Simulation summary

monoclinic ordered In$_{0.75}$Ga$_{0.25}$Te$_{0.5}$Se$_{0.5}$ (Cm), two-dimensional (2D) nanosheet, 2 layers by HSE06 (remark: doubtful) => conduction band minimum below the vacuum level 4.18 eV
ZrSnSe4 (Imma), (110) surface, 10.9 Å film by RPBE => conduction band minimum below the vacuum level 5.07 eV
TiO$_{2}$(B), (001) slab, 19.0 Å film by PBEsol => conduction band minimum below the vacuum level 4.66 eV [experiment: TiO2 (rutile, P42/mnm): electron affinity 4 eV (single crystal, vacuum-reduced n-type, derived using Au work function 4.9 eV, Au Schottky barrier height)]
rock-salt RbBr (Fm-3m), (110) surface, 14.5 Å film by HSE06 => conduction band minimum below the vacuum level 1.35 eV
(001)-oriented monoclinic WZnO$_{4}$ surface, 10.0 Å film by RPBE => conduction band minimum below the vacuum level 4.32 eV
trigonal SnSSe (P3m1), two-dimensional (2D) nanosheet, 3 layers by r2SCAN+D3(BJ) (remark: doubtful) => conduction band minimum below the vacuum level 5.23 eV
monoclinic ZrHf$_{2}$S$_{6}$ (C2/m), two-dimensional (2D) nanosheet, 2 layers by LDA => conduction band minimum below the vacuum level 5.57 eV
(010)-oriented monoclinic ordered Sn$_{0.2}$Ge$_{0.8}$S$_{0.2}$Te$_{0.8}$ surface (Cm), 6.3 Å film by LDA => conduction band minimum below the vacuum level 4.52 eV
ScAlN2 (R3m), (11-20) surface, 6.6 Å film by BLYP => conduction band minimum below the vacuum level 2.15 eV
(010)-oriented monoclinic Sc$_{2}$InBN$_{4}$ surface (Cm), 8.6 Å film by PBEsol (remark: doubtful: the cells may differ in a second way, such as a distortion that only some of them made, so their differences needn't come from the stated change) => conduction band minimum below the vacuum level 2.64 eV
(010)-oriented monoclinic ordered Sc$_{0.5}$Al$_{0.25}$In$_{0.25}$N surface (Cm), 6.3 Å film by PBEsol => conduction band minimum below the vacuum level 3.24 eV
(100)-oriented orthorhombic AuAgTe surface (Cmcm), 4.4 Å film by PBEsol+D3(BJ) => conduction band minimum below the vacuum level 3.11 eV